According to HSE06, Cs substituting for Rb in Rb2PdH6 in Fm-3m (1 in 8) has a computed width of the largest electronic gap close to E_F of 4.430 eV and a computed occupied-unoccupied gap of 4.430 eV. At the MGGAC level, Ge substituting for Te (site 1 of 5) in Ga7Te10 in R32 (1 in 20) shows a computed width of the largest electronic gap close to E_F of 1.095 eV and a computed occupied-unoccupied gap of 0.493 eV. At the LDA level, CaGe₃ (101) in I4/mmm, tetragonal (12.6 Å slab) shows a work function of 4.36 eV. At the PBEsol+DMFT level, Cr3FeCo8 in Cm shows a computed electronic band gap of 0.00 eV. At the LDA level, Co₃Ru in P6̄m2, hexagonal shows a mean density of states in a window of roughly ±0.2 eV centred on E_F of 1.114 states/eV per atom, an average electron speed at the Fermi level of 3.259 10⁵ m/s, a spin polarisation near the Fermi level of -14.00 % and a maximum spin magnetic moment on a single atom of 1.521 Bohr magnetons. According to HSE06, Bi₂MnMgS₄Br₂ (110) in C2/m, monoclinic (11.1 Å slab) (remark: not the ground state) has an average nearest-neighbor distance ⟨d_NN⟩ of 2.540 angstrom, a height difference between the highest and lowest nuclei in the film of 10.22 angstrom and a closest atom–atom distance of 2.475 angstrom. At the PBEsol level, the point defect Ag_Pd (site 3 of 4) in In₂NiPd₉ in P4/mmm, tetragonal (1-in-18 replacement) shows an a-axis length of 3.973 angstrom, a c lattice constant of 11.43 angstrom, an average bond length at the dopant site (12 nearest neighbors) of 2.805 angstrom and a relative change in volume per atom of 0.611 %. According to HSE06, Bi₂Se₃ in R3̄c, rhombohedral has a computed electronic band gap of 1.22 eV. As measured, Bi2Se3 (tetradymite, R-3m) has a band gap of 0.27 eV (298 K). According to LAK, BiPd₆La in P4/mmm, tetragonal has a mean density of states in a window of roughly ±0.4 eV centred on E_F of 0.358 states/eV per atom. According to vdW-DF-cx, Pd substituting for Ni (3-fold site) in Ti4NbNi3Ge4 in Pm (1 in 6) has a mean density of states in a window of roughly ±0.4 eV centred on E_F of 0.718 states/eV per atom. According to SevenNet-0 (machine-learned potential), CuAu₂Sc₃ (110) in P4/mmm, tetragonal (11.7 Å slab) has an E_surf of 0.88 J m-2. At the vdW-DF2 level, NiPdCo₂ (112̄0) in P6̄m2, hexagonal (6.4 Å slab) shows a work function of 4.56 eV.